First-principles data

Within PBE+D3(BJ), rock-salt BaSe (space group Fm-3m) (-0.75% biaxial strain in the (001) plane) is found to have a strain energy of 1.309 meV atom⁻¹ and an average in-plane stress (σ_xx + σ_yy)/2 (tensile > 0) of -0.799 GPa.
CdTe (+1% uniaxial strain along [111], other dimensions held) was studied in r²SCAN+SOC, where its strain energy equals 0.740 meV atom⁻¹ and its uniaxial stress σ (positive in tension) equals 0.661 GPa.
Within MACE-MPA-0 (machine-learned potential), orthorhombic Fe3Ni2 (space group Fmmm, #69) (+0.5% biaxial strain in the (001) plane) is found to have a strain energy of 0.517 meV atom⁻¹ and an average in-plane stress (σ_xx + σ_yy)/2 (tensile > 0) of 1.410 GPa.
WMoTe4 (space group P-6m2) (-0.8% biaxial strain in the (0001) plane) was studied in rev-vdW-DF2, where its strain energy equals 1.632 meV atom⁻¹ and its average in-plane stress (σ_xx + σ_yy)/2 (tensile > 0) equals -1.248 GPa.
Within MACE-MPA-0 (machine-learned potential), monoclinic LiAg3Ir2O6 (space group C2/m, #12) (-2% uniaxial strain along [010]) is found to have a strain energy of 1.438 meV atom⁻¹ and a uniaxial stress σ (positive in tension) of -1.740 GPa.
Within DFT (r2SCAN), tetragonal GeScSbSe2Te2 (space group I-4m2, #119) (+2.4% uniaxial strain along [001]) is found to have a strain energy of 5.684 meV atom⁻¹ and a uniaxial stress σ (positive in tension) of 2.630 GPa.
tetragonal ScGaAl2P4 (space group P4/mmm, #123) (+1% biaxial strain in the (001) plane) was studied in GFN1-xTB (tight binding), where its strain energy equals 1.974 meV atom⁻¹ and its average in-plane stress (σ_xx + σ_yy)/2 (tensile > 0) equals 1.808 GPa.
tetragonal HfZrO4 (space group P-4m2, #115) (-2% biaxial strain in the (001) plane) was studied in DFT (r2SCAN), where its strain energy equals 17.94 meV atom⁻¹ and its average in-plane stress (σ_xx + σ_yy)/2 (tensile > 0) equals -12.89 GPa.
SnS2 (space group I-42d) (+2.4% biaxial strain in the (001) plane, other dimensions held) was studied in DFT (PBE), where its strain energy equals 2.261 meV atom⁻¹ and its average in-plane stress (σ_xx + σ_yy)/2 (tensile > 0) equals 0.465 GPa.
Within PET-OMAD-S (machine-learned potential), monoclinic Ru3Sb4 (space group C2/m, #12) (+1.5% uniaxial strain along [010]) is found to have a strain energy of 1.446 meV atom⁻¹ and a uniaxial stress σ (positive in tension) of 1.609 GPa.
Within MACE-MPA-0+D3(BJ) (machine-learned potential), tetragonal Sr6PbSnO2 (space group P4/mmm, #123) (+2% uniaxial strain along [100]) is found to have a strain energy of 2.586 meV atom⁻¹ and a uniaxial stress σ (positive in tension) of 1.523 GPa.
Within MACE-MPA-0 (machine-learned potential), monoclinic CdSnO3 (space group C2/m, #12) (-1.2% uniaxial strain along [010]) is found to have a strain energy of 1.029 meV atom⁻¹ and a uniaxial stress σ (positive in tension) of -1.962 GPa.
Within SevenNet-l3i5 (machine-learned potential), rhombohedral Ti2CSi (space group R-3m, #166) (+1.6% biaxial strain in the (0001) plane, other dimensions held) is found to have a strain energy of 6.931 meV atom⁻¹ and an average in-plane stress (σ_xx + σ_yy)/2 (tensile > 0) of 5.155 GPa.
Within CHGNet 0.3.0 (machine-learned potential), orthorhombic MnTiO4 (space group Cmmm, #65) (+1.6% biaxial strain in the (100) plane) is found to have a strain energy of 5.500 meV atom⁻¹ and an average in-plane stress (σ_xx + σ_yy)/2 (tensile > 0) of 5.384 GPa.
orthorhombic Si2GeO6 (space group C222, #21) (-1% biaxial strain in the (001) plane) was studied in DFT-LDA, where its strain energy equals 1.115 meV atom⁻¹ and its average in-plane stress (σ_xx + σ_yy)/2 (tensile > 0) equals -1.115 GPa.
rhombohedral Na5Cl4Br (space group R-3m, #166) (+1.2% biaxial strain in the (0001) plane) was studied in PET-MAD-S 1.6+D3(BJ) (machine-learned potential), where its strain energy equals 0.875 meV atom⁻¹ and its average in-plane stress (σ_xx + σ_yy)/2 (tensile > 0) equals 0.518 GPa.
Within PET-OMat-S+D3(BJ) (machine-learned potential), Mo2S2SeTe (space group P3m1) (+2.4% biaxial strain in the (0001) plane, other dimensions held) is found to have a strain energy of 15.34 meV atom⁻¹ and an average in-plane stress (σ_xx + σ_yy)/2 (tensile > 0) of 5.040 GPa.
Within PET-OMat-S (machine-learned potential), orthorhombic TaW (space group Cmmm, #65) (+1.2% biaxial strain in the (001) plane) is found to have a strain energy of 4.308 meV atom⁻¹ and an average in-plane stress (σ_xx + σ_yy)/2 (tensile > 0) of 3.380 GPa.
Within DFT (PBEsol), a sheet of GeSSe (+1.5% biaxial strain in its plane) is found to have a strain energy of 4.563 meV atom⁻¹ and an avg. in-plane σ_2D (tension > 0) of 1.555 N/m.
Within GFN1-xTB (tight binding), tetragonal SnSi2Ge3 (space group I-4m2, #119) (+1.5% biaxial strain in the (001) plane, other dimensions held) is found to have a strain energy of 5.366 meV atom⁻¹ and an average in-plane stress (σ_xx + σ_yy)/2 (tensile > 0) of 2.244 GPa.
Within DFT (PBEsol), calcite-type AlBO3 (-3% biaxial strain in the (0001) plane) is found to have a strain energy of 29.32 meV atom⁻¹ and an average in-plane stress (σ_xx + σ_yy)/2 (tensile > 0) of -20.04 GPa.
Within DFT (PBE), tetragonal VF2Cl (space group P4/mmm, #123) (+1.5% biaxial strain in the (110) plane, other dimensions held) (remark: doubtful) is found to have a strain energy of 4.669 meV atom⁻¹.
Within DFT (r2SCAN), rhombohedral CoAg2Cu2 (space group R3m, #160) (+1.5% biaxial strain in the (0001) plane) (remark: doubtful) is found to have a strain energy of 4.567 meV atom⁻¹.
rhombohedral In2Ga2P3As (space group R3m, #160) (+1.5% biaxial strain in the (0001) plane) was studied in GFN1-xTB (tight binding), where its strain energy equals 4.139 meV atom⁻¹ and its average in-plane stress (σ_xx + σ_yy)/2 (tensile > 0) equals 1.785 GPa.
Within MACE-MPA-0 (machine-learned potential), In4SbAs3 (space group P-43m) (+2.25% shear strain between [110] and [001]) is found to have a strain energy of 1.360 meV atom⁻¹ and a tangential stress of 0.620 GPa.
Within DFT (PBE), rhombohedral Ga4PAs3 (space group R3m, #160) (-0.5% biaxial strain in the (0001) plane) is found to have a strain energy of 0.641 meV atom⁻¹ and an average in-plane stress (σ_xx + σ_yy)/2 (tensile > 0) of -0.779 GPa.
HfZrSnS6 (space group P3m1) (+2.25% biaxial strain in the (0001) plane, other dimensions held) was studied in PBE+D3(BJ), where its strain energy equals 10.68 meV atom⁻¹ and its average in-plane stress (σ_xx + σ_yy)/2 (tensile > 0) equals 3.411 GPa.
In3PAsSb (space group P3m1) (+1.5% shear strain between [1-100] and [0001]) was studied in DFT-LDA, where its strain energy equals 0.448 meV atom⁻¹ and its tangential stress equals 0.337 GPa.
monoclinic TaW3GeSi7 (space group Cm, #8) (+4.5% uniaxial strain along [010]) was studied in PET-OMAD-S (machine-learned potential), where its strain energy equals 24.50 meV atom⁻¹ and its uniaxial stress σ (positive in tension) equals 12.57 GPa.
wurtzite GaSb (space group P63mc) (-1.5% uniaxial strain along [11-20]) was studied in DFT (PBEsol), where its strain energy equals 1.757 meV atom⁻¹ and its uniaxial stress σ (positive in tension) equals -1.289 GPa.
baddeleyite-type TiO2 (space group P21/c) (-1.5% biaxial strain in the (010) plane) was studied in PET-OMat-S (machine-learned potential), where its strain energy equals 3.490 meV atom⁻¹ and its average in-plane stress (σ_xx + σ_yy)/2 (tensile > 0) equals -3.835 GPa.
RuCo4Si10 (space group R-3m) (+3% uniaxial strain along [0001]) was studied in PET-OMat-S (machine-learned potential), where its strain energy equals 5.252 meV atom⁻¹ and its uniaxial stress σ (positive in tension) equals 3.980 GPa.